Simulation summary

When a Ga dangling bond (backed by two As and one O) with Si in place of the Ga near the interface of Al2O3 on cation-terminated In0.5Ga0.5As(001) (0.4 Å below interface 1 on the In₀.₅Ga₀.₅As side, top Al₂O₃/cation-terminated In₀.₅Ga₀.₅As(001) interface) is calculated with DFT-r2SCAN (remark: one site in one model; shallow levels aren't counted; the defect moves or rebonds away from this site), the stable charge with the Fermi level at the VBM of In0.5Ga0.5As is 1 e and the stable charge with the Fermi level at the CBM of In0.5Ga0.5As is 0.00 e.